At the r2SCAN+rVV10 level, the Ba-Sc-Mg-Bi compound BaScMgBi2 [I-4m2, No. 119] shows an absolute local spin moment on Sc including SOC of 0.24 Bohr magnetons.